Computed values

formula & space group & method & result \\
\hline
Ti2TaCo & P4/mmm & DFT-r2SCAN & shortest Ti–Co distance 2.59 Å; shortest Ti–Ta distance 2.89 Å \\
Au3 Ca1 & Pmmn & DFT-r2SCAN & lightness (L*) 87; a* -5; CIE 1976 b* coordinate 15; metric chroma C*ab 16 \\